Computed values

B1 lithium chloride(0 0 1), 7.6 Å thin film | GGA-PBEsol (remark: doubtful) | shortest interatomic distance: 2.441 angstrom
tungsten molybdenum silicide W2MoSi6 (C2/m) | r²SCAN | shortest interatomic distance: 2.575 angstrom
ordered Ta0.5Nb0.5P (Cm) | GGA-PBE | shortest interatomic distance: 2.536 angstrom
Hf2SiSn (P21/m) | GGA-PBEsol | shortest interatomic distance: 2.486 angstrom
ScB2N3 (C2/m) | GGA-PBE | shortest interatomic distance: 1.437 angstrom
diindium trioxide (In2O3) (C2/m) | r²SCAN | shortest interatomic distance: 2.063 angstrom
MoP4 (C2/c) | GGA-PBEsol | shortest interatomic distance: 2.194 angstrom
indium gallium aluminum phosphide InGaAlP3 (Cm) | GGA-PBE | shortest interatomic distance: 2.375 angstrom
AgCuF4 (P21/c) | DFT-LDA | shortest interatomic distance: 1.837 angstrom
tantalum tungsten silicide TaW2Si6 (C2/m) | r²SCAN | shortest interatomic distance: 2.616 angstrom
ordered Hf0.5Zr0.5H2 (C2/m) | GGA-PBE | shortest interatomic distance: 2.044 angstrom
NbAs2 (C2/m) | GGA-PBEsol | shortest interatomic distance: 2.452 angstrom
Ru2Cu3Al5 (C2/m) | GGA-PBEsol | shortest interatomic distance: 2.472 angstrom
TiW2 intermetallic (C2/m) | GGA-PBE | shortest interatomic distance: 2.703 angstrom
tantalum vanadium oxide TaVO5 (P2_1/m) | GGA-PBE | shortest interatomic distance: 1.597 angstrom
ordered Mg0.4Cd0.4Hg0.2Te0.2Se0.8(1 0 0) (C2), 14.5 Å thin film | r²SCAN (remark: doubtful: the cells may differ in a second way, such as a distortion that only some of them made, so their differences needn't come from the stated change) | shortest interatomic distance: 2.414 angstrom